Calculated properties

| Crystal | Symmetry | Theory | Resistivity times mean free path along worst axis [×10⁻¹⁶ Ω m²] | Spin polarisation of current [%] |
|---|---|---|---|---|
| CrRhAl5 | P4/mmm | r2SCAN meta-GGA | 19.4 | 9 |